{"formula": "cubic copper (Cu)", "sg": "Fm-3m", "case": "calcium at a substitutional copper site at the extrinsic stacking fault on the (111) plane", "xc": "RPBE on r2SCAN geometries", "remark": "not checked against measurements", "segregation energy (on the site nearest the fault plane, negative if bound) [eV]": -0.052}
{"formula": "cubic indium antimonide (InSb)", "sg": "F-43m", "case": "Tl substituting for In at an intrinsic stacking fault (ISF) on (111), charge 0", "xc": "r2SCAN (VASP)", "remark": "not checked against measurements", "segregation energy (on the site nearest the fault plane, negative if bound) [eV]": 0.001, "segregation energy (on the lowest site near the fault, negative if bound) [eV]": -0.004}
{"formula": "hexagonal zirconium (Zr)", "sg": "P63/mmc", "case": "Cd substituting for Zr at the I2 intrinsic stacking fault on (0001)", "xc": "PBEsol on r2SCAN geometries", "remark": "not checked against measurements", "segregation energy (on the site nearest the fault plane, negative if bound) [eV]": -0.074, "segregation energy (on the lowest site near the fault, negative if bound) [eV]": -0.120}
{"formula": "Ge", "sg": "Fd-3m", "case": "Sn on Ge's site at the extrinsic stacking fault on (111), charge 0", "xc": "PBEsol on rescaled r2SCAN geometries (VASP)", "remark": "not checked against measurements", "segregation energy (on the site nearest the fault plane, negative if bound) [eV]": -0.011, "segregation energy (on the lowest site near the fault, negative if bound) [eV]": -0.027}
{"formula": "Cl substituting for one Si atom at a depth of 0.6 Å in Co/Si-terminated CoSi(100)", "case": "Cl relaxes off the site", "xc": "r2SCAN+rVV10 on rescaled rev-vdW-DF2 geometries", "remark": "the same calculation in rev-vdW-DF2 missed its lab check on pure metals; the slab may have a lower magnetic state; reference state: run without spin, though it may be magnetic", "segregation energy (from the like site 4.4 Å deep, negative if this site is favored) [eV]": -4.18}
{"formula": "Nb_Ti defect 1.8 Å beneath the Si-terminated (111) surface of C54-TiSi2", "case": "axes a < b < c", "xc": "RPBE on rescaled rev-vdW-DF2 geometries", "remark": "the same calculation in rev-vdW-DF2 missed its lab check on pure metals; the clean surface is partly reconstructed; reference state: run without spin, though it may be magnetic", "segregation energy (from the like site 4.7 Å deep, negative if this site is favored) [eV]": 0.12}
{"formula": "cubic zinc telluride (ZnTe)", "sg": "F-43m", "case": "Be substituting for Zn at the (111) coherent twin boundary, a rotation twin, charge 0", "xc": "r2SCAN meta-GGA", "remark": "not checked against measurements", "segregation energy (on the site nearest the fault plane, negative if bound) [eV]": 0.015, "segregation energy (on the lowest site near the fault, negative if bound) [eV]": 0.000, "change in the fault energy per 1% of sites (estimated for a dilute random solution) [mJ/m²]": 0.0}
{"formula": "cubic ruthenium aluminide (RuAl)", "sg": "Pm-3m", "case": "Pt_Ru at the (112) APB, with a shift of 1/2[11-1], after sliding sideways from the ideal structure", "xc": "r2SCAN meta-GGA", "remark": "not checked against measurements", "segregation energy (on the site nearest the fault plane, negative if bound) [eV]": 0.884, "segregation energy (on the lowest site near the fault, negative if bound) [eV]": 0.369}
{"formula": "RhAl", "sg": "Pm-3m", "case": "Mo on Rh's site at the antiphase boundary on (110), with a shift of 1/2[1-11], after sliding sideways from the ideal structure", "xc": "PBEsol on r2SCAN geometries", "remark": "not checked against measurements; the reference site may not be converged; the guest's magnetic state differs between sites; this method finds another magnetic state", "segregation energy (on the site nearest the fault plane, negative if bound) [eV]": 0.362, "segregation energy (on the lowest site near the fault, negative if bound) [eV]": 0.350}
{"formula": "hexagonal ruthenium (Ru)", "sg": "P63/mmc", "case": "S_Ru at the (0001) I1 stacking fault", "xc": "RPBE on r2SCAN geometries", "remark": "not checked against measurements; a lower structure may be missing", "segregation energy (on the site nearest the fault plane, negative if bound) [eV]": -0.346}
{"formula": "cubic silicon carbide (SiC)", "sg": "F-43m", "case": "O_Si at the (110) APB, after sliding sideways from the ideal structure, charge 0", "xc": "PBEsol on r2SCAN geometries", "remark": "not checked against measurements", "segregation energy (on the site nearest the fault plane, negative if bound) [eV]": -4.066}
{"formula": "hexagonal gallium nitride (GaN)", "sg": "P63mc", "case": "B_Ga at the (10-10) IDB* inversion domain boundary, charge 0", "xc": "HSE06 on r2SCAN geometries", "remark": "not checked against measurements", "segregation energy (on the site nearest the fault plane, negative if bound) [eV]": -0.196}
{"formula": "cubic platinum (Pt)", "sg": "Fm-3m", "case": "He in an interstitial site at the intrinsic (111) stacking fault", "xc": "PBEsol on r2SCAN geometries", "remark": "not checked against measurements; may be too low, as whole planes slid", "segregation energy (on the lowest site in the fault, negative if bound) [eV]": -0.850}
{"formula": "hexagonal indium nitride (InN)", "sg": "P63mc", "case": "Mn_In at the (0001) I1 stacking fault, charge -1", "xc": "HSE06 on r2SCAN geometries", "remark": "not checked against measurements; the charge may not stay on the guest", "segregation energy (on the site nearest the fault plane, negative if bound, from the side of the polar fault on which the guest's energy is lower) [eV]": 0.082, "segregation energy (on the lowest site near the fault, negative if bound, from the side of the polar fault on which the guest's energy is lower) [eV]": -0.008}
{"formula": "cubic silicon (Si)", "sg": "Fd-3m", "case": "O substituting for Si at an intrinsic stacking fault (ISF) on (111), charge 0", "xc": "r2SCAN (VASP)", "remark": "not checked against measurements", "segregation energy (on the site nearest the fault plane, negative if bound) [eV]": -0.047, "change in the fault energy per 1% of sites (estimated for a dilute random solution) [mJ/m²]": -2.5}
{"formula": "cubic iridium (Ir)", "sg": "Fm-3m", "case": "Bi substituting for Ir at the (111) coherent twin boundary", "xc": "RPBE on r2SCAN geometries", "remark": "not checked against measurements", "segregation energy (on the site nearest the fault plane, negative if bound) [eV]": -0.120}
{"formula": "Pt substituting for one Al atom in the first layer of the Al(111) surface", "xc": "BEEF-vdW on rescaled rev-vdW-DF2 geometries", "remark": "the same calculation in rev-vdW-DF2 missed its lab check on pure metals; reference state: run without spin, though it may be magnetic", "segregation energy (from the like site 4.7 Å deep, negative if this site is favored) [eV]": -0.04}
{"formula": "cubic molybdenum (Mo)", "sg": "Im-3m", "case": "Cd substituting for Mo at the unstable stacking fault for 1/2[11-1] slip on (112)", "xc": "PBEsol on r2SCAN geometries", "remark": "not checked against measurements", "segregation energy (on the site nearest the fault plane, negative if bound) [eV]": -0.794}
{"formula": "Rh", "sg": "Fm-3m", "case": "W on Rh's site at the top of the slip by 1/6[11-2] on (111)", "xc": "RPBE on r2SCAN geometries", "remark": "not checked against measurements", "segregation energy (on the site nearest the fault plane, negative if bound) [eV]": 0.077, "segregation energy (on the lowest site near the fault, negative if bound) [eV]": -0.125}
{"formula": "AlP", "sg": "F-43m", "case": "Te on P's site at the intrinsic stacking fault on (111), charge +1", "xc": "HSE06 on r2SCAN geometries (VASP)", "remark": "not checked against measurements; uncertain by about 0.005 eV from the potential step across the fault", "segregation energy (on the site nearest the fault plane, negative if bound, from the side of the polar fault on which the guest's energy is lower) [eV]": 0.038, "segregation energy (on the lowest site near the fault, negative if bound, from the side of the polar fault on which the guest's energy is lower) [eV]": -0.014}
{"formula": "cubic gallium phosphide (GaP)", "sg": "F-43m", "case": "Cd substituting for Ga at the (111) coherent twin boundary, a rotation twin, charge -1", "xc": "HSE06 on r2SCAN geometries (VASP)", "remark": "not checked against measurements; uncertain by about 0.005 eV from the potential step across the fault", "segregation energy (on the site nearest the fault plane, negative if bound, from the side of the polar fault on which the guest's energy is lower) [eV]": -0.029}
{"formula": "cubic scandium trialuminide (Al3Sc)", "sg": "Pm-3m", "case": "Hf_Sc at the (111) APB, with a shift of 1/2[1-10]", "xc": "PBEsol on r2SCAN geometries", "remark": "not checked against measurements", "segregation energy (on the site nearest the fault plane, negative if bound) [eV]": -0.152}
{"formula": "Nb", "sg": "Im-3m", "case": "Ag on Nb's site at the top of the slip by 1/2[1-11] on (110)", "xc": "PBEsol on r2SCAN geometries", "remark": "not checked against measurements", "segregation energy (on the site nearest the fault plane, negative if bound) [eV]": 0.107, "segregation energy (on the lowest site near the fault, negative if bound) [eV]": 0.080}
{"formula": "W in place of one Co atom in the top plane of the Co/Si-terminated CoSi2(110) surface", "xc": "r2SCAN+rVV10 on rescaled rev-vdW-DF2 geometries", "remark": "the same calculation in rev-vdW-DF2 missed its lab check on pure metals; reference state: metastable, as the impurity lies lower away from the site", "segregation energy (from the like site 3.8 Å deep, negative if this site is favored) [eV]": -0.84}
{"formula": "cubic gallium arsenide (GaAs)", "sg": "F-43m", "case": "titanium at a substitutional gallium site at the extrinsic stacking fault on the (111) plane, charge +1", "xc": "PBEsol on rescaled r2SCAN geometries (VASP)", "remark": "not checked against measurements; uncertain by about 0.005 eV from the potential step across the fault", "segregation energy (on the site nearest the fault plane, negative if bound, from the side of the polar fault on which the guest's energy is lower) [eV]": -0.061, "segregation energy (on the lowest site near the fault, negative if bound, from the side of the polar fault on which the guest's energy is lower) [eV]": -0.081}
{"formula": "cubic cadmium telluride (CdTe)", "sg": "F-43m", "case": "Li substituting for Cd at the (111) coherent twin boundary, a rotation twin, charge -1", "xc": "r2SCAN meta-GGA", "remark": "not checked against measurements", "segregation energy (on the site nearest the fault plane, negative if bound, from the side of the polar fault on which the guest's energy is lower) [eV]": 0.003, "segregation energy (on the lowest site near the fault, negative if bound, from the side of the polar fault on which the guest's energy is lower) [eV]": 0.000}
{"formula": "Ag", "sg": "Fm-3m", "case": "Be on Ag's site at the top of the slip by 1/6[11-2] on (111)", "xc": "PBEsol on r2SCAN geometries", "remark": "not checked against measurements", "segregation energy (on the site nearest the fault plane, negative if bound) [eV]": -0.031}
{"formula": "cubic tantalum (Ta)", "sg": "Im-3m", "case": "Ir substituting for Ta at the unstable stacking fault for 1/2[1-11] slip on (110)", "xc": "r2SCAN meta-GGA", "remark": "not checked against measurements", "segregation energy (on the site nearest the fault plane, negative if bound) [eV]": 0.250, "segregation energy (on the lowest site near the fault, negative if bound) [eV]": 0.022, "change in the fault energy per 1% of sites (estimated for a dilute random solution) [mJ/m²]": 18.4}
{"formula": "cubic gold (Au)", "sg": "Fm-3m", "case": "La substituting for Au at the unstable stacking fault for 1/6[11-2] slip on (111)", "xc": "PBEsol on r2SCAN geometries", "remark": "not checked against measurements", "segregation energy (on the site nearest the fault plane, negative if bound) [eV]": -0.230}
{"formula": "tetragonal molybdenum disilicide (MoSi2)", "sg": "I4/mmm", "case": "V_Mo at the (110) stacking fault (SF), with a shift of 1/4[1-11]", "xc": "PBEsol on r2SCAN geometries", "remark": "not checked against measurements", "segregation energy (on the site nearest the fault plane, negative if bound) [eV]": 0.316, "segregation energy (on the lowest site near the fault, negative if bound) [eV]": -0.290}
{"formula": "cubic indium arsenide (InAs)", "sg": "F-43m", "case": "Zr substituting for In at the (111) coherent twin boundary, a rotation twin, charge +1", "xc": "r2SCAN meta-GGA", "remark": "not checked against measurements", "segregation energy (on the site nearest the fault plane, negative if bound, from the side of the polar fault on which the guest's energy is lower) [eV]": -0.061}
{"formula": "cubic aluminum antimonide (AlSb)", "sg": "F-43m", "case": "Ge substituting for Sb at an intrinsic stacking fault (ISF) on (111), charge -1", "xc": "HSE06 on r2SCAN geometries (VASP)", "remark": "not checked against measurements; uncertain by about 0.005 eV from the potential step across the fault", "segregation energy (on the site nearest the fault plane, negative if bound, from the side of the polar fault on which the guest's energy is lower) [eV]": 0.027, "segregation energy (on the lowest site near the fault, negative if bound, from the side of the polar fault on which the guest's energy is lower) [eV]": 0.007}